First-principles data

## α-cristobalite SiO2(101) with 4.9 single silanols per nm², reaction O-SiMe2(NMe2)* + H2O2 → O-SiMe(NMe2)(OMe)* + H2O (oxidant's insertion; following O-H* + SiMe2(NMe2)2 → O-SiMe2(NMe2)* + HNMe2; the grafted Si is bonded to one O of the surface), 1.63 nm² cell
ωB97M-V//r2SCAN+rVV10 results
remark: not checked against measurements; a structure isn't fully relaxed
activation barrier relative to the adsorbed state: 2.64 eV
TS energy vs. separated reactants: 1.98 eV
reverse activation barrier measured from the adsorbed final state: 6.34 eV

## otherwise H-covered Si(110), reaction SnH4(g) → SnH3* + H* (dissociative adsorption) at two bonded surface atoms (bare Si and bare Si), 1.25 nm² cell
rev-vdW-DF2//r2SCAN+rVV10 results
remark: r2SCAN+rVV10 missed its lab check on barriers
activation barrier relative to the adsorbed state: 0.13 eV
TS energy vs. separated reactants: -0.40 eV
reverse barrier: 2.05 eV

## amorphous HfO₂ with 6.7 F/nm², ligand transfer F* + Al(CH3)3 → CH3* + AlF(CH3)2, which hands CH3 to a top Hf atom (originally bonded to 5 F and 1 O), 1.19 nm² supercell
HSE06-D3(BJ)//r2SCAN+rVV10 results
remark: r2SCAN+rVV10 missed its lab check on barriers; a higher saddle may lie on the way; a lower path may exist; one patch of a glass that a learned potential made; the surface is metastable, as it has a lower form
activation barrier relative to the adsorbed state: 0.60 eV
E_TS relative to the separated reactants: -0.59 eV
reverse reaction barrier with the products still adsorbed: 0.94 eV
effective activation energy E_a,eff (largest uphill climb from any state to a later one, desorption included): 1.68 eV

## Si₀.₅Ge₀.₅(100) 2×1 with a single H bonded to each dimer atom, etch step H2O2(g) → H2O (near the surface, with no covalent bond to it) + O (on its neighbour Ge and the site's own Si), with the surface's Ge-Si parted (the first reaction of H2O2 near the Si-Ge dimer bond of (*Ge)2(*GeH)SiH), initial Si site coordination: 1 H at 1.49 Å + 3 Ge at 2.38/2.39/2.44 Å, A_cell = 1.22 nm²
RPBE//r2SCAN+rVV10 results
remark: r2SCAN+rVV10 missed its lab check on barriers; another bond may react more easily; one random arrangement of the alloy
activation barrier relative to the adsorbed state: 0.84 eV
E_TS relative to the separated reactants: 0.94 eV
reverse barrier: 4.20 eV
overall energy barrier (largest energy rise from any state to any later state): 0.94 eV

## β-Si3N4(0001) with 6.0 OH and 6.0 NH per nm², reaction C4H12NSi* + H2 → C4H13NSi + H* at a full inhibitor layer of bis(dimethylamino)dimethylsilane (bound by SiMe2(NMe2)2 + H* → SiC4H12N* + C2H7N; 2.0 per nm²), 1.50 nm² cell
rev-vdW-DF2//r2SCAN+rVV10 results
remark: r2SCAN+rVV10 missed its lab check on layers' densities and losses; the slab has a lower form
activation energy from the adsorbed state: 2.55 eV
apparent activation energy relative to the separated reactants: 2.50 eV
final-state energy with products adsorbed, relative to reactants at infinite separation: 1.03 eV
reaction energy including product desorption, relative to the separated reactants: 1.53 eV
byproduct desorption energy, E_des: 0.50 eV